Simulation summary

Within r2SCAN+rVV10, the band of the O-H stretch of OH bonded to Si (one mode per cell) at the reacting site before the step O-MoOCl3* + H → O-MoOCl2* + HCl (earlier: MoOCl4 binds at O-H and loses Cl as HCl) on low-cristobalite SiO2(101) (single-silanol coverage: 4.9 nm⁻²) (1.6 nm² cell) (remark: not checked against measurements) is found to have an infrared band strength per cell for out-of-plane polarisation of 9.8 km/mol.